[r2SCAN] H added to a Si vacancy near the interface of amorphous SiO2 on amorphous InGaZnO4, distance from interface 1 into the amorphous SiO2: 1.8 Å (remark: one site in one model; one charge is only metastable; the passivant doesn't stay bonded at the defect; includes a wider rearrangement of the stack; its depth differs with its charge; the same calculation in HSE06 missed its lab check): thermodynamic transition level ε(+3/+1) relative to the valence band maximum of amorphous InGaZnO4 = -0.62 eV